DFT results

We ran r²SCAN+rVV10 on a gain peak (mostly the C-H stretch of CH bonded to two C and Ru; the higher in wavenumber of 2 such) in the infrared difference spectrum (after less before, reacting groups only, field normal to the surface, 20 cm-1 line width) of the step Ru(chd)(CO)3 → Ru(chd)(CO)2* + CO (chd = 1,3-cyclohexadiene) on α-cristobalite SiO2(101) with 4.9 single silanols per nm² (1.6 nm² cell) (remark: such values missed their lab check in r2SCAN+rVV10; the product may have lower forms) and found that its harmonic frequency is 3175 cm-1.